formula, space group, functional, result
ordered CaAl3.5Ga0.5O7, P1, MACE-MPA-0+D3(BJ) (machine-learned potential), Hill-averaged shear modulus G_H 43.74 GPa; VRH Young's modulus 116.0 GPa; ω_max(Γ) of the simulation cell 903.4 1/cm; CaGa4O7–CaAl4O7 mixing energy (C2/c endmembers as reference) 1.013 meV atom⁻¹; ν_H 0.326; longitudinal wave velocity of the polycrystalline aggregate 7.440 km s⁻¹
CrSi, P63/mmc, DFT-LDA, DOS within ~0.2 eV of E_F 1.012 states/eV per atom; average electron speed at the Fermi level 1.866 10⁵ m/s; spin polarization P close to the Fermi level 26.03 %; highest spin moment of any atom 1.673 Bohr magnetons